formula; space group; system; functional; result; experiment
ordered Mg0.5Zn0.5O; P-4m2, no. 115; -3% (001) biaxial strain; HSE06; theoretical band gap 3.4 eV; Mg0.5Zn0.5O (alloy): band gap = 4.5 eV (film)
Sr3PtO4; I4/mmm; -; MVS; electron effective mass 0.79 electron masses; -
Lu4SnN2S; P-6m2; -; PET-MAD-S 1.6 (machine-learned potential); "shear modulus (Hill average) 78.61 GPa; Young's modulus (Hill average) 191.7 GPa; elastic constant C11 208.1 GPa; elastic constant C12 65.45 GPa; elastic constant C13 64.74 GPa; elastic constant C33 219.1 GPa"; -
K2NiF4-type C2S; -; +2% (100) biaxial strain; SOGGA; "energy relative to the unstrained cell 7.937 meV/atom; mean in-plane stress, positive in tension 6.176 GPa"; -